Simulation summary

With hybrid DFT (HSE06), we obtain for the SnTiZr(0 0 1) surface (space group I4/mmm) (7.8 Å thick) a DOS within ~0.2 eV of EF of 0.368 states/eV per atom, a spin polarisation of the electronic states near the Fermi level of 17.64 % and a maximum spin magnetic moment on a single atom of 1.197 Bohr magnetons.
Calculations on a Cd_Au center in AuPtScMg (space group F-43m) (1 out of 16) with DFT (LDA) (remark: doubtful: it includes the strain energy of another functional's geometry) yield an energy of substitution of 0.88 eV.
Calculations on the (110) surface of La8AuZn2 (space group C2/m) (10.0 Å film) with mBEEF yield a workfunction of 2.80 eV.
With hybrid DFT (HSE06), we obtain for a Cl_O center (6-fold site) in Lu2Ba2O5 (space group P4/mmm) (1 out of 20) (remark: doubtful) a calculated max. energy gap near EF of 2.017 eV and a M_tot per cell of 1 Bohr magnetons.
With DFT (r2SCAN), we obtain for SnPb5S4Se2 (space group P-3m1) a calculated lowest direct bandgap of 0.461 eV.
Calculations on InTl5Au6Ba2 (space group Pm) with DFT (r2SCAN) yield a volume per atom of 26.1 Å³/atom.
Calculations on the WNb(0 1 0) surface (space group Cmmm) (4.5 Å thick) with DFT (r2SCAN) yield a DOS within ~0.2 eV of EF of 1.154 states/eV per atom.
With hybrid DFT (HSE06), we obtain for the Ag2SrS2(0001) surface (space group P-3m1) (20.7 Å thick) a conduction band minimum below the vacuum level of 3.35 eV.
With hybrid DFT (HSE06), we obtain for the (010) surface of La4AuBr5 (space group C2/m) (4.1 Å film) (remark: doubtful: it includes the strain energy of another functional's geometry) an E_surf of 0.49 J/m^2.
Calculations on a Sc_Hf center in AlPtHf (space group P-62c) (1 out of 12) with DFT (r2SCAN) yield an energy of substitution of -0.29 eV.
With hybrid DFT (HSE06), we obtain for the RhMgSr2O6(1 0 0) surface (space group I4/m) (5.5 Å thick) (remark: not the ground state; doubtful: it includes the strain energy of another functional's geometry) an E_surf of 1.10 J/m^2.
Calculations on Al2Y6C (space group Fm-3m) with DFT (r2SCAN) yield a heat of formation of -0.42 eV/atom.
Calculations on an Au_Hg center in HgAg2SiS4 (space group Pmn21) (1 out of 4) with PET-MAD-S 1.6 (machine-learned potential) yield an energy of substitution of 0.87 eV.
With hybrid DFT (HSE06), we obtain for a neutral V_Ga center (site 2 of 3) in Al3Ga3N5P (space group Pm) (24-atom supercell) a calculated E_LUMO − E_HOMO of 0.368 eV, a M_tot per cell of 1 Bohr magnetons and a maximum spin magnetic moment on a single atom of 0.537 Bohr magnetons.
Calculations on the (001) surface of La2PdIn2 (space group C2/m) (11.3 Å film) with hybrid DFT (HSE06) yield a calculated band gap of 0.00 eV.
Calculations on the Bi3Sn2Au4(0 1 0) surface (space group C2/m) (8.4 Å thick) with DFT (r2SCAN) yield a DOS within ~0.2 eV of EF of 0.436 states/eV per atom.
Calculations on the BiIn5Ag2Ni2(11-20) surface (space group P3m1) (9.0 Å thick) with HISS yield a DOS within ~0.2 eV of EF of 0.344 states/eV per atom.
Calculations on Al3PtY3Ge2 (space group P-62m) with DFT (r2SCAN) yield a DOS within ~0.4 eV of EF of 0.379 states/eV per atom.
Calculations on the AgAu5Sc6(0 1 0) surface (space group Cmmm) (7.2 Å thick) with DFT-PBEsol yield a workfunction of 3.63 eV.
Calculations on BaMg2Te3 (space group Immm) with hybrid DFT (HSE06) yield a volume per atom of 33.1 Å³/atom.
Calculations on the TbKS2(11-20) surface (space group R-3m) (8.0 Å thick) with SevenNet-0+D3(BJ) (machine-learned potential) yield an E_surf of 0.90 J/m^2.
Calculations on In3YTe4 (space group R-3m) with DFT (LDA) yield a DOS within ~0.4 eV of EF of 0.321 states/eV per atom.
Calculations on HgSb2 (space group P-3m1) with DFT (r2SCAN) yield a DOS within ~0.4 eV of EF of 0.316 states/eV per atom.
Calculations on UCs2I4Br2 (space group I4/mmm) with PET-OMat-S (machine-learned potential) yield a heat of formation of -1.51 eV/atom.
Calculations on a Se_Br center in Cu2BeBr4 (space group I-42m) (1 out of 20) with hybrid DFT (HSE06) (remark: doubtful: it includes the strain energy of another functional's geometry) yield an energy of substitution of 1.47 eV.
Calculations on orthorhombic CaGe2O5 with MGGAC yield a calculated max. energy gap near EF of 4.239 eV and a calculated E_LUMO − E_HOMO of 4.239 eV.
Calculations on a neutral S_i center in Zn4Cd2S3Se3 (space group P3m1) (48-atom supercell) with DD-RSH-CAM yield a calculated max. energy gap near EF of 2.188 eV and a calculated E_LUMO − E_HOMO of 2.188 eV.
With PET-OMat-S (machine-learned potential), we obtain for Co2Fe3Si3 (space group Cmmm) an incompressibility of 207 GPa.
With hybrid DFT (HSE06), we obtain for PtCaSi (space group Pnma) (remark: doubtful: it includes the strain energy of another functional's geometry) a heat of formation of -0.99 eV/atom.
With DFT-PBEsol, we obtain for DyNi2Si2 (space group I4/mmm) a maximum spin magnetic moment on a single atom of 4.796 Bohr magnetons.
Calculations on a P_Hg center in stannite HgCu2GeS4 (1 out of 4) with TM (remark: doubtful: it includes the strain energy of another functional's geometry) yield an energy of substitution of 1.81 eV.
With DFT (r2SCAN), we obtain for Na substituting for Sr (next to 12 Rh and 6 Zn) in Sr2Rh5Zn5 (space group Pmmm) (1 in 4) an energy of substitution of 1.76 eV.